Simulation summary

Crystal, Space group, System, Method, net μ_spin per cell [μ_B], Largest local magnetic moment (spin contribution) [μ_B]
pyrite-type PbO2, Pa-3, "Zn substituting for Pb, 1 in 8", r2SCAN, 2.031, 0.266